When an O atom (neighbours Ga at 1.84 Å (which has 4 O), Ga at 1.91 Å (4 O), Ga at 1.96 Å (4 O)) in amorphous InGaZnO4 (cooled at 270 K/ps) (defect-free, quenched sample 3, 1 eV broadening, energy scale calibrated to ZnO's measured peak) is calculated with LAK with a full core hole on r²SCAN geometries (remark: such values missed their lab check; a learned potential made the glass), the O K-edge absorption onset at a cross section of 0.25 Mb is 532.70 eV, the O K-edge XAS centroid (528–548 eV) is 538.58 eV, the O K-edge XAS peak position (1st of 2 peaks) is 535.0 eV and the energy of the 2nd of 2 maxima in the oxygen K-edge X-ray absorption spectrum is 539.2 eV. When an O atom (neighbours Ga at 1.84 Å (which has 4 O), Ga at 1.90 Å (5 O), In at 2.34 Å (6 O)) in amorphous In-Ga-Zn oxide (In:Ga:Zn = 2:2:1) (defect-free, quenched sample 1, 1 eV broadening, energy scale calibrated to ZnO's measured peak) is calculated with r²SCAN with half a core hole (remark: such values missed their lab check; a learned potential made the glass), the O K-edge absorption onset at a cross section of 0.25 Mb is 532.41 eV, the O K-edge XAS centroid (528–548 eV) is 538.61 eV, the O K-edge XAS peak position (1st of 2 peaks) is 534.5 eV and the energy of the 2nd of 2 maxima in the oxygen K-edge X-ray absorption spectrum is 537.7 eV. When an O atom (neighbours In at 2.06 Å (which has 5 O), In at 2.09 Å (5 O), In at 2.15 Å (5 O)) in amorphous In-Ga-Zn oxide (In:Ga:Zn = 3:1:1) (defect-free, quenched sample 1, 1 eV broadening, energy scale calibrated to ZnO's measured peak) is calculated with LAK with a full core hole on r²SCAN geometries (remark: such values missed their lab check; a learned potential made the glass), the O K-edge absorption onset at a cross section of 0.25 Mb is 531.59 eV, the O K-edge XAS centroid (528–548 eV) is 538.02 eV, the O K-edge XAS peak position (1st of 2 peaks) is 535.6 eV and the energy of the 2nd of 2 maxima in the oxygen K-edge X-ray absorption spectrum is 540.8 eV. We ran LAK with a full core hole on r²SCAN geometries on an O atom (neighbours Zn at 1.98 Å (which has 4 O), In at 2.08 Å (5 O), In at 2.12 Å (5 O)) in amorphous oxide with a metal composition of In:Ga:Zn = 5:1:3 (defect-free, melt-quenched sample 4, broadened by 1 eV, energy scale aligned to the experimental peak of ZnO) (remark: such values missed their lab check; a learned potential made the glass) and found that its O K-edge absorption onset at a cross section of 0.25 Mb is 530.94 eV, its O K-edge XAS centroid (528–548 eV) is 538.06 eV, its O K-edge XAS peak position (1st of 4 peaks) is 532.9 eV, its energy of the 2nd of 4 maxima in the oxygen K-edge X-ray absorption spectrum is 534.6 eV, its O K-edge XANES peak position (peak 3 of 4) is 538.6 eV and its 4th peak energy in O K-XANES (of 4 peaks) is 544.4 eV. When an O atom (of a hydroxyl; neighbours Zn at 1.94 Å (which has 4 O), Zn at 1.98 Å (4 O), Zn at 2.16 Å (4 O); H at 0.998 Å; 1.0 Å from the defect) at interstitial H (charge +1; as a hydroxyl; nearest metals Zn at 2.2 Å, Zn at 2.4 Å, Ga at 2.4 Å, Zn at 2.5 Å and Zn at 2.5 Å) in amorphous oxide with a metal composition of In:Ga:Zn = 1:3:2 (broadened by 1 eV, energy scale aligned to the experimental peak of ZnO) is calculated with r²SCAN with half a core hole (remark: such values missed their lab check; a learned potential made the glass), the O K-edge absorption onset at a cross section of 0.25 Mb is 534.09 eV, the O K-edge XAS centroid (528–548 eV) is 540.62 eV, the O K-edge XAS peak position (1st of 2 peaks) is 536.7 eV and the energy of the 2nd of 2 maxima in the oxygen K-edge X-ray absorption spectrum is 542.2 eV. We ran LAK with a full core hole on r²SCAN geometries on an O atom (neighbours Ga at 1.93 Å (which has 4 O), Zn at 1.94 Å (3 O), Zn at 2.00 Å (4 O), Zn at 2.16 Å (4 O); 2.61 Å from the defect) at an O vacancy (charge +2; the missing O was bonded to 2 In and 2 Zn; nearest metals Zn at 2.3 Å, In at 2.5 Å, Zn at 2.6 Å, In at 3.1 Å and In at 3.3 Å) in amorphous oxide with a metal composition of In:Ga:Zn = 4:2:3 (broadened by 1 eV, energy scale aligned to the experimental peak of ZnO) (remark: such values missed their lab check; a learned potential made the glass) and found that its O K-edge absorption onset at a cross section of 0.25 Mb is 532.14 eV, its O K-edge XAS centroid (528–548 eV) is 538.36 eV, its O K-edge XAS peak position (1st of 3 peaks) is 534.4 eV, its energy of the 2nd of 3 maxima in the oxygen K-edge X-ray absorption spectrum is 537.0 eV and its O K-edge XANES peak position (peak 3 of 3) is 542.0 eV. When an O atom (neighbours In at 2.14 Å (which has 6 O), In at 2.20 Å (5 O), In at 2.21 Å (6 O)) in amorphous In-Ga-Zn oxide (In:Ga:Zn = 5:1:6) (defect-free, quenched sample 2, 1 eV broadening, energy scale calibrated to ZnO's measured peak) is calculated with r²SCAN with half a core hole (remark: such values missed their lab check; a learned potential made the glass), the O K-edge absorption onset at a cross section of 0.25 Mb is 530.85 eV, the O K-edge XAS centroid (528–548 eV) is 538.10 eV, the O K-edge XAS peak position (1st of 2 peaks) is 533.0 eV and the energy of the 2nd of 2 maxima in the oxygen K-edge X-ray absorption spectrum is 537.4 eV. When an O atom (neighbours Ga at 1.84 Å (which has 4 O), Ga at 1.87 Å (5 O), Zn at 2.02 Å (4 O)) in amorphous oxide with a metal composition of In:Ga:Zn = 1:1:2 (defect-free, melt-quenched sample 4, broadened by 1 eV, energy scale aligned to the experimental peak of ZnO) is calculated with r²SCAN with half a core hole (remark: such values missed their lab check; a learned potential made the glass), the O K-edge absorption onset at a cross section of 0.25 Mb is 532.54 eV, the O K-edge XAS centroid (528–548 eV) is 539.08 eV, the O K-edge XAS peak position (1st of 3 peaks) is 535.8 eV, the energy of the 2nd of 3 maxima in the oxygen K-edge X-ray absorption spectrum is 538.8 eV and the O K-edge XANES peak position (peak 3 of 3) is 541.5 eV. We ran r²SCAN with a full core hole on an O atom (neighbours Ga at 1.83 Å (which has 4 O), Ga at 1.87 Å (5 O), Ga at 2.19 Å (5 O)) in amorphous Ga2O3 (defect-free, quenched sample 3, 1 eV broadening, energy scale calibrated to ZnO's measured peak) (remark: such values missed their lab check; a learned potential made the glass) and found that its O K-edge absorption onset at a cross section of 0.25 Mb is 532.04 eV, its O K-edge XAS centroid (528–548 eV) is 538.86 eV, its O K-edge XAS peak position (1st of 6 peaks) is 534.9 eV, its energy of the 2nd of 6 maxima in the oxygen K-edge X-ray absorption spectrum is 537.3 eV, its O K-edge XANES peak position (peak 3 of 6) is 540.1 eV and its 4th peak energy in O K-XANES (of 6 peaks) is 542.6 eV. When an O atom (neighbours Ga at 1.90 Å (which has 5 O), Zn at 1.91 Å (5 O), In at 2.08 Å (5 O); 2.57 Å from the defect) at an O vacancy (charge +2; the missing O was bonded to 3 In and 1 Zn; nearest metals In at 2.4 Å, In at 2.5 Å, In at 2.6 Å, Zn at 2.8 Å and In at 3.5 Å) in amorphous oxide with a metal composition of In:Ga:Zn = 3:1:2 (broadened by 1 eV, energy scale aligned to the experimental peak of ZnO) is calculated with LAK with a full core hole on r²SCAN geometries (remark: such values missed their lab check; a learned potential made the glass), the O K-edge absorption onset at a cross section of 0.25 Mb is 531.49 eV, the O K-edge XAS centroid (528–548 eV) is 538.57 eV, the O K-edge XAS peak position (1st of 3 peaks) is 533.8 eV, the energy of the 2nd of 3 maxima in the oxygen K-edge X-ray absorption spectrum is 541.9 eV and the O K-edge XANES peak position (peak 3 of 3) is 544.1 eV. When an O atom (neighbours In at 2.12 Å (which has 5 O), In at 2.13 Å (5 O), In at 2.19 Å (6 O), In at 2.26 Å (6 O)) in amorphous In2O3 (defect-free, melt-quenched sample 4, broadened by 1 eV, energy scale aligned to the experimental peak of ZnO) is calculated with LAK with a full core hole on r²SCAN geometries (remark: such values missed their lab check; a learned potential made the glass), the O K-edge absorption onset at a cross section of 0.25 Mb is 531.82 eV, the O K-edge XAS centroid (528–548 eV) is 538.14 eV, the O K-edge XAS peak position (1st of 3 peaks) is 533.5 eV, the energy of the 2nd of 3 maxima in the oxygen K-edge X-ray absorption spectrum is 538.2 eV and the O K-edge XANES peak position (peak 3 of 3) is 546.0 eV. When an O atom (neighbours Ga at 1.83 Å (which has 4 O), Ga at 1.85 Å (4 O), Ga at 2.05 Å (6 O)) in amorphous oxide with a metal composition of In:Ga:Zn = 1:3:6 (defect-free, melt-quenched sample 3, broadened by 1 eV, energy scale aligned to the experimental peak of ZnO) is calculated with r²SCAN with half a core hole (remark: such values missed their lab check; a learned potential made the glass), the O K-edge absorption onset at a cross section of 0.25 Mb is 532.61 eV, the O K-edge XAS centroid (528–548 eV) is 539.16 eV, the O K-edge XAS peak position (1st of 3 peaks) is 535.5 eV, the energy of the 2nd of 3 maxima in the oxygen K-edge X-ray absorption spectrum is 540.0 eV and the O K-edge XANES peak position (peak 3 of 3) is 546.4 eV. When an O atom (neighbours Zn at 1.93 Å (which has 4 O), Zn at 1.94 Å (4 O), In at 2.08 Å (5 O), In at 2.37 Å (6 O)) in amorphous In-Ga-Zn oxide (In:Ga:Zn = 4:1:1) (defect-free, quenched sample 1, 1 eV broadening, energy scale calibrated to ZnO's measured peak) is calculated with LAK with a full core hole on r²SCAN geometries (remark: such values missed their lab check; a learned potential made the glass), the O K-edge absorption onset at a cross section of 0.25 Mb is 531.98 eV, the O K-edge XAS centroid (528–548 eV) is 538.40 eV, the O K-edge XAS peak position (1st of 2 peaks) is 534.4 eV and the energy of the 2nd of 2 maxima in the oxygen K-edge X-ray absorption spectrum is 537.8 eV. When an O atom (neighbours Zn at 1.89 Å (which has 4 O), Zn at 1.90 Å (4 O), Zn at 1.93 Å (4 O)) in amorphous In-Zn-O with In:Zn = 1:3 (defect-free, melt-quenched sample 3, broadened by 1 eV, energy scale aligned to the experimental peak of ZnO) is calculated with LAK with a full core hole on r²SCAN geometries (remark: such values missed their lab check; a learned potential made the glass), the O K-edge absorption onset at a cross section of 0.25 Mb is 531.37 eV, the O K-edge XAS centroid (528–548 eV) is 538.37 eV, the O K-edge XAS peak position (1st of 4 peaks) is 533.9 eV, the energy of the 2nd of 4 maxima in the oxygen K-edge X-ray absorption spectrum is 535.2 eV, the O K-edge XANES peak position (peak 3 of 4) is 542.4 eV and the 4th peak energy in O K-XANES (of 4 peaks) is 546.8 eV. We ran r²SCAN with a full core hole on an O atom (neighbours Ga at 1.86 Å (which has 4 O), In at 2.05 Å (5 O), In at 2.28 Å (6 O), In at 2.57 Å (6 O); 2.08 Å from the defect) at an O vacancy (charge +2; the missing O was bonded to 2 In and 1 Ga; nearest metals In at 2.0 Å, In at 2.2 Å, Ga at 2.3 Å, In at 3.6 Å and Zn at 3.8 Å) in amorphous oxide with a metal composition of In:Ga:Zn = 10:1:1 (broadened by 1 eV, energy scale aligned to the experimental peak of ZnO) (remark: such values missed their lab check; a learned potential made the glass; includes a lasting rearrangement of the glass) and found that its O K-edge absorption onset at a cross section of 0.25 Mb is 531.26 eV, its O K-edge XAS centroid (528–548 eV) is 538.50 eV, its O K-edge XAS peak position (1st of 3 peaks) is 534.6 eV, its energy of the 2nd of 3 maxima in the oxygen K-edge X-ray absorption spectrum is 538.8 eV and its O K-edge XANES peak position (peak 3 of 3) is 545.3 eV. When an O atom (neighbours Ga at 1.87 Å (which has 4 O), Zn at 2.04 Å (4 O), In at 2.18 Å (5 O), Zn at 2.23 Å (5 O)) in amorphous oxide with a metal composition of In:Ga:Zn = 1:1:4 (defect-free, melt-quenched sample 3, broadened by 1 eV, energy scale aligned to the experimental peak of ZnO) is calculated with r²SCAN with half a core hole (remark: such values missed their lab check; a learned potential made the glass), the O K-edge absorption onset at a cross section of 0.25 Mb is 532.13 eV, the O K-edge XAS centroid (528–548 eV) is 538.93 eV, the O K-edge XAS peak position (1st of 4 peaks) is 534.2 eV, the energy of the 2nd of 4 maxima in the oxygen K-edge X-ray absorption spectrum is 536.3 eV, the O K-edge XANES peak position (peak 3 of 4) is 537.6 eV and the 4th peak energy in O K-XANES (of 4 peaks) is 544.9 eV.